* (001) Fe<sub>3</sub>Ni<sub>6</sub>Pd surface in P2<sub>1</sub>/m, 8.2 Å film: hybrid DFT (HSE06) work function 4.2 eV
* (11-20) B<sub>3</sub>Ir surface in P6<sub>3</sub>/mmc, 7.3 Å film: DFT (LDA) work function 5.6 eV
* Y2SbTe in R-3m, (11-20) surface, 8.6 Å film: hybrid DFT (HSE06) work function 3.3 eV
* (100) C<sub>2</sub>HfTa surface in P4/nmm, 8.0 Å film: DFT-PBEsol work function 3.8 eV
* (110) CoFePt surface in I4mm, 3.8 Å film: DFT-PBEsol work function 5.1 eV
* CaLaSi<sub>2</sub>, (001)-oriented film, about 13 Å thick (on the ordered crystal's own axes), with Ge for the outermost Si: DFT (r2SCAN) work function 3.7 eV
* (110) AgTiZr surface in I4mm, 8.7 Å film: hybrid DFT (HSE06) work function 3.7 eV
* (101) Mg<sub>2</sub>Pt surface in I4/mcm, 14.7 Å film: DFT (LDA) work function 4.0 eV